We ran harmonic transition-state theory on RPBE//rev-vdW-DF2 on the dissociation of Mo(NH3)(CO)3* into Mo(CO)3* and NH3* on Mo/N-terminated β-Mo2N(001) and found that its log10 k_fwd (s⁻¹) at 200 °C is 6.3, its log10 k_fwd (s⁻¹) at 300 °C is 7.7 and its log10 k_fwd (s⁻¹) at 400 °C is 8.7.
When the surface reaction Al(CH3CH(CH2)CH3)(acac)(ads) → Al(CH3CH(CH2)CH3)(ads) + acac(ads) on NiAl(110) with Al/Ni termination (acac: acetylacetonate) is calculated with harmonic transition-state theory on rev-vdW-DF2 (remark: this method missed its lab check on barriers; DFT didn't follow the whole path), the log10 k_fwd (s⁻¹) at 200 °C is 1.5, the log10 k_fwd (s⁻¹) at 300 °C is 3.4, the log10 k_fwd (s⁻¹) at 400 °C is 4.8 and the log10 of the backward rate constant in site⁻¹ s⁻¹ at 300 °C and unit coverages is 11.0.
When the H-transfer step from adsorbed CHCH2CH2C to the Ir(111) surface, CHCH2CH2C* → CCH2CH2C* + H* is calculated with harmonic transition-state theory on r2SCAN+rVV10//rev-vdW-DF2 (remark: the same calculation in rev-vdW-DF2 missed its lab check on barriers; the saddle has no imaginary mode on a rigid slab), the log10 k_fwd (s⁻¹) at 200 °C is 13.0, the log10 k_fwd (s⁻¹) at 300 °C is 13.1, the log10 k_fwd (s⁻¹) at 400 °C is 13.1 and the log10 of the backward rate constant in site⁻¹ s⁻¹ at 300 °C and unit coverages is 5.7.
When the reaction Mo((CH3)3CN)2Cl2* + Si* → Mo((CH3)3CN)2Cl* + SiCl* on Mo(110) is calculated with harmonic transition-state theory on rev-vdW-DF2 (remark: this method missed its lab check on barriers), the log10 of the forward reaction rate per site in s⁻¹ at unit coverages and 200 °C is 1.3, the log10 of the forward reaction rate per site in s⁻¹ at unit coverages and 300 °C is 3.2, the log10 of the forward reaction rate per site in s⁻¹ at unit coverages and 400 °C is 4.6 and the log10 of the backward rate constant in site⁻¹ s⁻¹ at 300 °C and unit coverages is 8.5.
When N(CH3)3(ads) → CH3N(CH2)CH3(ads) + H(ads) on CoAl(110) with mixed Al/Co termination is calculated with harmonic transition-state theory on r2SCAN+rVV10//rev-vdW-DF2 (remark: the same calculation in rev-vdW-DF2 missed its lab check on barriers; the slab's lower magnetic state isn't used), the log10 k_fwd (s⁻¹) at 200 °C is 8.9, the log10 k_fwd (s⁻¹) at 300 °C is 9.5, the log10 k_fwd (s⁻¹) at 400 °C is 10.0, the log10 of the backward rate constant in site⁻¹ s⁻¹ at 300 °C and unit coverages is 2.9 and the log10 of the reactive sticking coefficient at 300 °C is -0.1.
We ran harmonic transition-state theory on optB88-vdW//rev-vdW-DF2 on the reaction CoCl2* + H* → CoCl* + HCl* on Co/Si-terminated CoSi(100) (remark: the same calculation in rev-vdW-DF2 missed its lab check on barriers) and found that its log10 of the forward reaction rate per site in s⁻¹ at unit coverages and 200 °C is -3.6, its log10 of the forward reaction rate per site in s⁻¹ at unit coverages and 300 °C is -0.5, its log10 of the forward reaction rate per site in s⁻¹ at unit coverages and 400 °C is 1.7 and its log10 of the backward rate constant in site⁻¹ s⁻¹ at 300 °C and unit coverages is 10.4.
When CHC* → CH* + C* on Al-terminated θ-CuAl2(001) is calculated with harmonic transition-state theory on r2SCAN+rVV10//rev-vdW-DF2 (remark: the same calculation in rev-vdW-DF2 missed its lab check on barriers; the surface itself rearranges), the log10 k_fwd (s⁻¹) at 200 °C is 3.9, the log10 k_fwd (s⁻¹) at 300 °C is 5.5 and the log10 k_fwd (s⁻¹) at 400 °C is 6.7.
We ran harmonic transition-state theory on optB88-vdW//rev-vdW-DF2 on decomposition of adsorbed CH2CO to adsorbed CH2 and adsorbed CO on the Ru(10-11) surface (remark: the same calculation in rev-vdW-DF2 missed its lab check on barriers; the saddle is mainly another motion than the bond's breaking) and found that its log10 k_fwd (s⁻¹) at 200 °C is 4.5, its log10 k_fwd (s⁻¹) at 300 °C is 6.1, its log10 k_fwd (s⁻¹) at 400 °C is 7.3, its log10 of the backward rate constant in site⁻¹ s⁻¹ at 300 °C and unit coverages is 0.2 and its log10 of the reactive sticking coefficient at 300 °C is 0.0.
When the H-transfer step from adsorbed CHCHCHCHCHCHO to the Rh(111) surface, CHCHCHCHCHCHO* → CHCHCHCHCHCO* + H* is calculated with harmonic transition-state theory on RPBE//rev-vdW-DF2, the log10 k_fwd (s⁻¹) at 200 °C is 10.2, the log10 k_fwd (s⁻¹) at 300 °C is 10.8, the log10 k_fwd (s⁻¹) at 400 °C is 11.2 and the log10 of the backward rate constant in site⁻¹ s⁻¹ at 300 °C and unit coverages is 6.5.
We ran harmonic transition-state theory on RPBE//rev-vdW-DF2 on the reaction SiClF* → SiCl* + F* on Si-terminated TaSi2(10-12) (remark: the surface itself rearranges) and found that its log10 k_fwd (s⁻¹) at 200 °C is 6.6, its log10 k_fwd (s⁻¹) at 300 °C is 7.5, its log10 k_fwd (s⁻¹) at 400 °C is 8.2 and its log10 of the backward rate constant in site⁻¹ s⁻¹ at 300 °C and unit coverages is 5.4.
When the reaction Ti(NH2)I2* + H* → Ti(NH2)I* + HI* on the N/Ti-terminated TiN(100) surface is calculated with harmonic transition-state theory on r2SCAN+rVV10//rev-vdW-DF2 (remark: the same calculation in rev-vdW-DF2 missed its lab check on barriers; only an estimate, as no saddle converged), the log10 of the forward reaction rate per site in s⁻¹ at unit coverages and 200 °C is -8.9, the log10 of the forward reaction rate per site in s⁻¹ at unit coverages and 300 °C is -4.8, the log10 of the forward reaction rate per site in s⁻¹ at unit coverages and 400 °C is -1.9 and the log10 of the backward rate constant in site⁻¹ s⁻¹ at 300 °C and unit coverages is 13.1.
We ran harmonic transition-state theory on optB88-vdW//rev-vdW-DF2 on the reaction C2H2* + O* → CHC* + OH* on Cu(111) (remark: the same calculation in rev-vdW-DF2 missed its lab check on barriers) and found that its log10 of the forward reaction rate per site in s⁻¹ at unit coverages and 200 °C is 2.5, its log10 of the forward reaction rate per site in s⁻¹ at unit coverages and 300 °C is 4.5, its log10 of the forward reaction rate per site in s⁻¹ at unit coverages and 400 °C is 5.9 and its log10 of the backward rate constant in site⁻¹ s⁻¹ at 300 °C and unit coverages is 4.1.